Simulation summary

At the HSE06+BSE level, CH₄N₂S [P2₁/c, #14] (under 8 GPa pressure) shows a binding energy of the lowest direct exciton of 1.429 eV and a refractive index at 589 nm with excitons of 1.983. Measurements on CH4N2S (P21/c) at ambient pressure find a refractive index of 1.692 (at 589 nm, greatest principal value, 298 K).